Simulation summary

β-Si3N4 (P63/m), P on Si's site next to interstitial H, charge +1, spin 1/2, about C1 symmetry, nucleus: N with 3 Si at 1.73 to 1.75 Å, 2.75 Å from the atom with the most spin; PBEsol on HSE06 geometries (remark: this charge is never the stable one); ¹⁴N isotropic hyperfine coupling constant: 0.55 MHz; ¹⁴N anisotropic hyperfine constant b (A∥ = a + 2b): 0.85 MHz; ¹⁴N NQCC: -2.20 MHz; N↑ − N↓ in the atom's Voronoi cell: 0.013 electrons